ZnCdGe2P3As (P1) / SG4 / hole mass (harmonic mean over directions): 0.161 m_e
rhombohedral Al<sub>2</sub>PAs (R-3m) / TASK / hole mass (harmonic mean over directions): 0.194 m_e
tetragonal Al<sub>5</sub>P<sub>3</sub>As<sub>2</sub> (I-4m2) / PBEsol / hole mass (harmonic mean over directions): 0.320 m_e / shear modulus (Hill average): 43.18 GPa / Young's modulus (Hill average): 110.0 GPa / elastic constant C11: 147.5 GPa / elastic constant C12: 34.35 GPa
rhombohedral Ba<sub>4</sub>SSe<sub>3</sub> (R-3m) / r2SCAN / hole mass (harmonic mean over directions): 0.568 m_e
monoclinic YAgS<sub>2</sub> (C2) / vdW-DF-cx / hole mass (harmonic mean over directions): 0.598 m_e
rhombohedral CsNa<sub>2</sub>LaI<sub>6</sub> (R3) / PBEsol (remark: doubtful) / hole mass (harmonic mean over directions): 1.562 m_e
rhombohedral AgSbF<sub>6</sub> (silver hexafluoroantimonate) (R-3) / BLYP (remark: doubtful) / hole mass (harmonic mean over directions): 7.001 m_e
tetragonal SrMg<sub>2</sub>H<sub>6</sub> (P4/mmm) / MS2 / hole mass (harmonic mean over directions): 0.664 m_e
Al3PAsSb (P3m1) / r2SCAN / hole mass (harmonic mean over directions): 0.307 m_e
FrGaO2 (I-42d) / PBEsol / hole mass (harmonic mean over directions): 2.322 m_e / shear modulus (Hill average): 29.83 GPa / Young's modulus (Hill average): 78.84 GPa / elastic constant C11: 138.0 GPa / elastic constant C12: 37.47 GPa
monoclinic In<sub>4</sub>Se<sub>5</sub>S (Pm) / r2SCAN / hole mass (harmonic mean over directions): 0.655 m_e
monoclinic Cd<sub>3</sub>HgSTe<sub>3</sub> (Pm) / r2SCAN / hole mass (harmonic mean over directions): 0.176 m_e